LDA gives the neutral point defect Va_Mg (next to 4 Ca and 4 La) in Ca3Mg4La (space group P4/mmm) (32-atom supercell, elemental reference states) a formation energy of 1.19 eV.

HSE predicts that the neutral point defect Va_Pb in lead palladium oxide (space group Imma) (32-atom supercell, elemental reference states) (remark: doubtful: it includes the strain energy of another functional's geometry) has a formation energy of 4.23 eV.

r2SCAN+SOC predicts that the neutral point defect Va_N (next to 3 Mo, 1 Ta and 2 W) in TaWMo2N4 (space group C2) (24-atom supercell, elemental reference states) (remark: doubtful: it includes the strain energy of another functional's geometry) has a formation energy of 0.89 eV.

GGA-PBEsol gives the neutral point defect Cu_i in lutetium fluoride (space group Pm-3m) (lutetium-rich, 32 atoms/cell) a formation energy of 3.91 eV.

LDA predicts that the neutral point defect Va_Sb (next to 10 Ti) in Ti10VSb5 (space group C2) (32-atom supercell, elemental reference states) (remark: doubtful: it includes the strain energy of another functional's geometry) has a formation energy of 4.37 eV.

SG4 predicts that the neutral point defect N_i in Ag12InAl3 (space group P4/mmm) (32-atom supercell, elemental reference states) (remark: doubtful: it includes the strain energy of another functional's geometry) has a formation energy of 1.09 eV.

vdW-DF2 predicts that the neutral point defect Va_Zn in MnAgZn (space group P4/nmm) (24-atom supercell, elemental reference states) (remark: doubtful: it includes the strain energy of another functional's geometry) has a formation energy of 3.96 eV.

LDA predicts that the neutral point defect Va_Sr (site 2 of 2) in Sr3FeCu2O9 (space group P-3) (45-atom supercell, elemental reference states) (remark: doubtful: it includes the strain energy of another functional's geometry) has a formation energy of 10.43 eV.

HSE gives a neutral Ca-on-La antisite in BaCaLa (space group P4/nmm) (24-atom cell, from the pure elements) (remark: doubtful: it includes the strain energy of another functional's geometry) a formation energy of 0.25 eV.

mBEEF predicts that a neutral C vacancy (next to 6 Ta) in Ta5W2VC8 (space group Cm) (48-atom cell, from the pure elements) (remark: doubtful: it includes the strain energy of another functional's geometry) has a formation energy of 0.27 eV.

GGA-PBEsol predicts that a neutral Ge vacancy (site 2 of 2) in Y8Ge5S (space group I-4) (28-atom cell, from the pure elements) has a formation energy of 3.06 eV.

PET-OMat-S (machine-learned potential) gives the neutral point defect Va_Si in Sc2Zn3Si (space group Fmmm) (36-atom supercell, elemental reference states) a formation energy of 2.06 eV.

r²SCAN predicts that the neutral point defect Va_Y (next to 7 Pd, 6 Y and 1 Zn) in Y3Pd2Zn (space group P-3m1) (36-atom supercell, elemental reference states) has a formation energy of 1.11 eV.

HSE gives the neutral point defect Va_Sn (9-fold site) in Pd2Sn (space group P-62m) (tin-rich, 27 atoms/cell) (remark: doubtful: it includes the strain energy of another functional's geometry) a formation energy of 3.05 eV.

PET-OMat-S (machine-learned potential) gives the neutral point defect Va_Al in Hf2Ti2Al3 (space group Cmmm) (28-atom supercell, elemental reference states) a formation energy of 2.51 eV.

MACE-MPA-0 (machine-learned potential) gives the neutral point defect Al_As (site 3 of 6) in In4Al3PAs6 (space group R3m) (42-atom supercell, elemental reference states) a formation energy of 1.87 eV.

GGA-PBEsol gives a neutral Ge vacancy (site 2 of 5) in Ti5Pt4NiGe5 (space group Cm) (45-atom cell, from the pure elements) (remark: doubtful) a formation energy of 4.26 eV.

HSE gives the neutral point defect Va_Cu (4-fold site) in La2PdCu3Al4 (space group P-4m2) (40-atom supercell, elemental reference states) (remark: doubtful: it includes the strain energy of another functional's geometry) a formation energy of 0.60 eV.

GGA-PBEsol predicts that the neutral point defect Hg_Ti in Ti2HgBr4 (space group C2/m) (28-atom supercell, elemental reference states) (remark: doubtful) has a formation energy of 3.13 eV.

BEEF-vdW gives the neutral point defect Va_Ni in Sr2NiCuSb2 (space group P-6m2) (24-atom supercell, elemental reference states) a formation energy of 0.08 eV.

rev-vdW-DF2 gives the neutral point defect C_i in SrAgSi (space group P63/mmc) (24-atom supercell, elemental reference states) (remark: doubtful: it includes the strain energy of another functional's geometry) a formation energy of 2.14 eV.

MACE-MPA-0 (machine-learned potential) gives the neutral point defect Va_Pt in Ti2IrPtCu2Al2 (space group P-4m2) (32-atom supercell, elemental reference states) (remark: doubtful: it relaxed to a cell whose proportions differ from the given one's by over 8%) a formation energy of 3.18 eV.

r²SCAN gives the neutral point defect Va_As (site 2 of 3) in InAl3PAs3 (space group P3m1) (32-atom supercell, elemental reference states) a formation energy of 4.41 eV.

HSE predicts that the neutral point defect Va_Mg (site 4 of 4) in Mg3Y2 (space group P4/mmm) (yttrium-rich, 40 atoms/cell) (remark: doubtful: it includes the strain energy of another functional's geometry) has a formation energy of 1.53 eV.